Formula & Symmetry & System & Functional & Formation energy [eV] \\
\hline
GeSi7 & Pm & neutral H interstitial, 32-atom cell, Ge-rich & PET-MAD-S 1.6 (machine-learned potential) & 1.3 \\